DFT results

DFT (PBEsol) predicts that Y4SiGeTe2 [P2/m, #10] has a density of electronic states g(E) within roughly 0.4 eV on either side of the Fermi level of 0.253 states/eV per atom.
DFT (PBEsol) predicts that Pb on the In site (7-fold site) in In3Au5 [Cmcm, #63] (substitution level 1/12) has a density of electronic states g(E) within roughly 0.4 eV on either side of the Fermi level of 0.325 states/eV per atom.
MS1 gives neutral Pt on the Sn site in SnPtTa6 [Pm-3, #200] (32-atom host supercell) a density of electronic states g(E) within roughly 0.4 eV on either side of the Fermi level of 0.972 states/eV per atom.
r2SCAN meta-GGA gives PbAl2La2Ge3 [P3m1, #156] a density of electronic states g(E) within roughly 0.4 eV on either side of the Fermi level of 0.529 states/eV per atom, a G_VRH of 17.70 GPa, a VRH Young's modulus of 48.41 GPa, a maximum phonon frequency at Γ (simulation cell) of 290.1 cm^-1, a formation energy referenced to the P-3m1 phases of LaAlGe2 and LaAlPb2 of 36.72 meV per atom and a ν_VRH of 0.367.